First-principles data

Crystal & Symmetry & Case & Method & Remark & Isotropic ⁶⁷Zn hyperfine coupling a [MHz] & Axial ⁶⁷Zn hyperfine coupling b (A∥ = a + 2b) [MHz] \\
\hline
indium gallium zinc oxide (InGaZnO4) & P2/m & Sn_Ga–Zn_Ga pair, Ga and Zn ordered in rows, charge +1, spin 1/2, about C1 symmetry, nucleus: Zn with 4 O at 1.93 to 1.97 Å, 2.54 Å from the atom with the most spin & PBEsol on HSE06 geometries & the isotropic part lacks core polarization & -11.1 & 3.79 \\
wurtzite ZnO & P63mc & Ag on Zn's site next to N on O's site, charge 0, spin 1, about C1 symmetry, nucleus: Zn with 3 O at 1.95 to 1.98 Å and 1 N at 1.97 Å, 1.97 Å from the atom with the most spin & DFT-HSE06 & the ground state is unsure; the isotropic part lacks core polarization & -12.6 & 1.52 \\